Simulation summary

single Zr atom adsorbed on a suspended 2H-MoSe2 monolayer by HSE → lowest-energy charge state for a mid-gap Fermi level 1 e, maximum stable defect charge q_max 2 e, most negative thermodynamically stable charge 0.00 e
an adatom of N on free-standing monolayer GaS by rev-vdW-DF2 → lowest-energy charge state for a mid-gap Fermi level 0.00 e
free-standing 2H-WSe2 monolayer with Sc at the Se site by dielectric-dependent range-separated hybrid r2SCAN → lowest-energy charge state for a mid-gap Fermi level 0.00 e, maximum stable defect charge q_max 1 e, most negative thermodynamically stable charge -1 e
single Zn atom adsorbed on a suspended 2H-MoS2 monolayer by rev-vdW-DF2 → lowest-energy charge state for a mid-gap Fermi level 0.00 e